Compound; Space group; Theory; Volume [Å³ per atom]
magnesium hexafluorotitanate (MgTiF6); R-3, no. 148; SCAN; 12.9
HfCoSn; P-62m; r2SCAN meta-GGA; 17.2
CsTa(PO4)2; C2/m; r2SCAN meta-GGA; 16.9
BeFeB; Pnma, no. 62; r2SCAN meta-GGA; 7.5